{"formula": "Al1 O3 Sc1", "sg": "No. 12", "case": "(001) in-plane biaxial strain of -1.5%", "xc": "GGA-PBE", "remark": "doubtful", "electron effective mass m* [m_e]": 1.39}
{"formula": "ordered Hf₀.₂₅Zr₀.₅Ti₀.₂₅O₂", "sg": "No. 21", "case": "(001) in-plane biaxial strain of -3%", "xc": "LDA", "electron effective mass m* [m_e]": 0.71}